{"compound": "trigonal MoNb2TiN4", "space_group": "P3m1, #156", "method": "r2SCAN", "computed band-gap energy [eV]": 0.00}
{"compound": "In2AlGaB2P6", "space_group": "P1", "method": "rSCAN", "computed band-gap energy [eV]": 0.82}
{"compound": "monoclinic Ge5C", "space_group": "P21, #4", "system": "[010] axis strained uniaxially by +3%", "method": "PBEsol", "computed band-gap energy [eV]": 0.00}
{"compound": "monoclinic ZrSn2Se5Te", "space_group": "Cm, #8", "method": "vdW-DF-cx", "computed band-gap energy [eV]": 0.00}
{"compound": "CaH4O2Br2", "space_group": "C2/m", "method": "B3LYP", "computed band-gap energy [eV]": 6.18}
{"compound": "rocksaline MoMgN2", "system": "(10-10) in-plane biaxial strain of -3%", "method": "rSCAN", "computed band-gap energy [eV]": 0.77}
{"compound": "Cs2YLuS4", "space_group": "P-3m1", "method": "r2SCAN", "computed band-gap energy [eV]": 2.52}
{"compound": "orthorhombic GaInNAs", "space_group": "Pmn21, #31", "method": "MS2", "computed band-gap energy [eV]": 0.00}
{"compound": "φ-In2Ag", "space_group": "I4/mcm, #140", "system": "(001) in-plane biaxial strain of -3%", "method": "PBEsol", "computed band-gap energy [eV]": 0.00, "measured": "unstrained In2Ag (C16, I4/mcm): band gap = 0 eV (a metal, no gap)"}
{"compound": "monoclinic ZrK2ClI3Br2", "space_group": "Cm, #8", "method": "HSE06", "remark": "doubtful: this method may have relaxed the cell to another structure than the given one", "computed band-gap energy [eV]": 3.00}
{"compound": "trigonal NbTaSi2C4", "space_group": "P3m1, #156", "system": "ε_biax = -4.5% in the (10-10) plane, all other strains zero", "method": "TM", "computed band-gap energy [eV]": 0.00}
{"compound": "monoclinic SiSSe", "space_group": "C2/m, #12", "method": "HSE06+D3", "computed band-gap energy [eV]": 3.41}
{"compound": "Sr2Ag2PAs", "space_group": "P-6m2", "method": "PBEsol", "computed band-gap energy [eV]": 0.00}
{"compound": "orthorhombic BeCd4Se2Te3", "space_group": "Imm2, #44", "method": "PBEsol", "computed band-gap energy [eV]": 0.65}
{"compound": "tetragonal SnTi3", "space_group": "I4/mmm, #139", "method": "HISS", "computed band-gap energy [eV]": 0.00}
{"compound": "tetragonal ordered Sn0.125Si0.875", "space_group": "I-42m, #121", "system": "ε_biax = -3% in the (001) plane, all other strains zero", "method": "TASK", "computed band-gap energy [eV]": 0.51}
{"compound": "w-BN", "method": "HSE06", "computed band-gap energy [eV]": 6.54, "measured": "BN (hexagonal, P63/mmc): band gap = 6.4 eV (approximate)"}
{"compound": "cristobalite-type PNO", "space_group": "I212121, #24", "system": "(010) in-plane biaxial strain of +2%", "method": "HSE06", "computed band-gap energy [eV]": 6.76}
{"compound": "In5As2Sb3", "space_group": "R-3m", "method": "HSE06", "computed band-gap energy [eV]": 0.00, "measured": "InAs0.4Sb0.6 (alloy, F-43m): optical gap = 0.1 eV (298 K, approximate composition of gap minimum; may be raised by Moss-Burstein shift, optical absorption)"}
{"compound": "ThTeF2", "space_group": "Pmmn", "system": "-2.4% uniaxial strain along [001], other dimensions held", "method": "HSE06", "computed band-gap energy [eV]": 2.17}
{"compound": "tetragonal ZnPt2Ru", "space_group": "P4/mmm, #123", "method": "HSE12s", "computed band-gap energy [eV]": 0.00}
{"compound": "orthorhombic Ag3Pt3Mo2", "space_group": "Amm2, #38", "method": "HSE06", "computed band-gap energy [eV]": 0.00}
{"compound": "WMoRh6", "space_group": "P-6m2", "method": "WC", "computed band-gap energy [eV]": 0.00}
{"compound": "orthorhombic FeSr2BaO5", "space_group": "Immm, #71", "method": "HSE06", "computed band-gap energy [eV]": 0.00}
{"compound": "Ca3Mg2Cu2As4", "space_group": "P-3m1", "method": "HSE06", "computed band-gap energy [eV]": 0.94}
{"compound": "tetragonal GaSc2YN", "space_group": "P4/mmm, #123", "method": "HSE06", "computed band-gap energy [eV]": 0.00}
{"compound": "rhombohedral Sn2AsPS6", "space_group": "R3, #146", "method": "HSE06", "computed band-gap energy [eV]": 1.88}
{"compound": "triclinic BiY3Ba4O10", "space_group": "P1, #1", "method": "HSE06", "computed band-gap energy [eV]": 4.38}
{"compound": "orthorhombic Al7Cu", "space_group": "Pmmm, #47", "system": "lattice fixed to that of AgAl7", "method": "HSE06", "computed band-gap energy [eV]": 0.00}
{"compound": "BaMgOS", "space_group": "P63mc", "method": "HISS+SOC", "computed band-gap energy [eV]": 5.22}
{"compound": "rhombohedral Sn3S", "space_group": "R-3c, #167", "method": "HSE12s+SOC", "computed band-gap energy [eV]": 0.00}
{"compound": "Al3NP2", "space_group": "Imm2", "method": "WC", "computed band-gap energy [eV]": 0.26}